Calculated properties

DD-PBE0 on HSE06 geometries predicts that a defect pair of a nitrogen vacancy and a sulfur-on-nitrogen substitution in c-BN (charge +1, spin 1/2, about Cs symmetry, nucleus: N with 4 B at 1.55 to 1.58 Å, 3.14 Å from the atom with the most spin, mean of 2 alike) (remark: a lower, rearranged state exists) has a ¹⁴N isotropic hyperfine coupling constant of 11.0 MHz, a dipolar hyperfine coupling T of ¹⁴N (A∥ = A_iso + 2T) of 0.98 MHz and a net spin within the atom's Voronoi cell of 0.016 electrons. DD-PBE0 on HSE06 geometries predicts that a defect pair of a carbon-on-nitrogen substitution and a beryllium-on-aluminum substitution in wurtzite AlN (P6_3mc) (charge -1, spin 1/2, about C3v symmetry, nucleus: N with 4 Al at 1.88 to 1.93 Å, 3.02 Å from the atom with the most spin, mean of 3 alike) has a ¹⁴N isotropic hyperfine coupling constant of 6.06 MHz, a dipolar hyperfine coupling T of ¹⁴N (A∥ = A_iso + 2T) of 1.70 MHz, a ¹⁴N quadrupole coupling constant e²qQ/h of 0.08 MHz and a net spin within the atom's Voronoi cell of 0.031 electrons. r2SCAN on HSE06 geometries gives a defect pair of beryllium in an interstitial position and a lithium-on-gallium substitution in wurtzite GaN (charge +1, spin 1/2, about Cs symmetry, nucleus: N with 1 Li at 1.93 Å and 3 Ga at 1.95 to 2.03 Å, with the most spin) (remark: in a test radical the isotropic part was over 25% off the all-electron value) a ¹⁴N isotropic hyperfine coupling constant of 41.5 MHz and a dipolar hyperfine coupling T of ¹⁴N (A∥ = A_iso + 2T) of 30.4 MHz.